First-principles data

## LiOsCl$_{6}$ in P$\bar{1}$
DFT-HSE06 results
calculated E$_{gap}$: 1.82 eV

## Nb$_{2}$Co in I4/mcm, biaxially strained by +3% in the (110) plane
DFT-r2SCAN results
lowest q = 0 optical phonon frequency ν$_{opt}$ (minus sign if imaginary): 124.0 cm⁻¹

## InGa$_{2}$AsSb$_{2}$ in P3m1, biaxially strained by -4.5% in the (10$\bar{1}$0) plane
DFT-HSE06 results
E$_{strained}$ − E$_{unstrained}$: 41.17 meV/atom
mean in-plane stress σ$_{∥}$ (positive = tensile): -5.327 GPa

## TaV$_{2}$Mn in Immm
DFT-HSE06 results
density of states within about 0.2 eV of the Fermi energy: 0.442 states/eV per atom
Fermi velocity averaged over the Fermi surface: 5.617 10⁵ m/s
Voigt–Reuss–Hill shear modulus: 102.7 GPa
polycrystalline Young's modulus (Hill): 268.1 GPa
ν$_{VRH}$: 0.306
speed of sound (longitudinal, polycrystalline): 5.968 km/s